DFT results

Formula & Space group & observed & Functional & Result \\
\hline
HfSi2O6 & C2/c & - & DFT (r2SCAN) & ρ 4.82 g/cm³; signed distance to the hull of all other phases (positive above) 53 meV atom⁻¹; atomisation energy per atom 6.89 eV/atom \\
tetragonal diiron boride & I4/mcm & density = 7.43 g/cm³ & DFT (r2SCAN) & ρ 7.41 g/cm³; signed distance to the hull of all other phases (positive above) -28 meV atom⁻¹; atomisation energy per atom 5.42 eV/atom; N(EF) 0.51 per eV per atom \\
rubidium magnesium iodide & P6_3/mmc & - & r²SCAN+rVV10 & ρ 4.17 g/cm³; signed distance to the hull of all other phases (positive above) 26 meV atom⁻¹; atomisation energy per atom 2.81 eV/atom \\
SrZn(CO3)2 & R-3 & - & DFT (r2SCAN) & ρ 3.92 g/cm³; signed distance to the hull of all other phases (positive above) 23 meV atom⁻¹; atomisation energy per atom 5.55 eV/atom \\
Pb5Bi2S8 & C2/m & - & r²SCAN+rVV10 & ρ 7.23 g/cm³; signed distance to the hull of all other phases (positive above) 13 meV atom⁻¹; atomisation energy per atom 3.58 eV/atom \\
beta-Mg17Al12 & - & - & DFT (r2SCAN) & ρ 2.15 g/cm³; signed distance to the hull of all other phases (positive above) 2 meV atom⁻¹; atomisation energy per atom 2.51 eV/atom; N(EF) 0.34 per eV per atom \\
sulvanite (Cu3VS4) & - & density = 4 g/cm³ (sulvanite, specific gravity, natural mineral) & r²SCAN+rVV10 & ρ 4.04 g/cm³; signed distance to the hull of all other phases (positive above) -98 meV atom⁻¹; atomisation energy per atom 4.40 eV/atom \\
Ca2(O2)F2 & C2/m & - & DFT (r2SCAN) & ρ 3.18 g/cm³; signed distance to the hull of all other phases (positive above) 5 meV atom⁻¹; atomisation energy per atom 5.13 eV/atom \\
arsenopyrite-type RuSbTe & P2_1/c & density = 8.87 g/cm³ (arsenopyrite type, 298 K, X-ray density) & r²SCAN+rVV10 & ρ 8.80 g/cm³; signed distance to the hull of all other phases (positive above) 16 meV atom⁻¹; atomisation energy per atom 4.37 eV/atom \\
Cr5Ga & P-3m1 & - & DFT (r2SCAN) & ρ 6.89 g/cm³; signed distance to the hull of all other phases (positive above) 13 meV atom⁻¹; atomisation energy per atom 3.42 eV/atom; N(EF) 0.03 per eV per atom \\
SrAl2As2O7 & R32 & - & DFT (r2SCAN) & ρ 3.63 g/cm³; signed distance to the hull of all other phases (positive above) 1 meV atom⁻¹; atomisation energy per atom 5.41 eV/atom \\
Y2ZrN3 & P-3m1 & - & DFT (r2SCAN) & ρ 6.33 g/cm³; signed distance to the hull of all other phases (positive above) 6 meV atom⁻¹; atomisation energy per atom 6.69 eV/atom; N(EF) 0.18 per eV per atom \\
CaTi2SnO6 & Pmm2 & - & DFT (r2SCAN) & ρ 4.41 g/cm³; atomisation energy per atom 6.14 eV/atom \\
Sc4Bi3Se & Cmmm & - & r²SCAN+rVV10 & ρ 7.32 g/cm³; signed distance to the hull of all other phases (positive above) 43 meV atom⁻¹; atomisation energy per atom 4.47 eV/atom; N(EF) 0.33 per eV per atom \\
caesium sulfate & Pnma & density = 4.243 g/cm³ (orthorhombic) & DFT (r2SCAN) & ρ 4.23 g/cm³; signed distance to the hull of all other phases (positive above) -209 meV atom⁻¹; atomisation energy per atom 4.28 eV/atom \\
YAG (yttrium aluminum garnet) & Ia-3d & density = 4.55 g/cm³ (garnet, specific gravity) & DFT (r2SCAN) & ρ 4.55 g/cm³; signed distance to the hull of all other phases (positive above) -21 meV atom⁻¹; atomisation energy per atom 6.80 eV/atom \\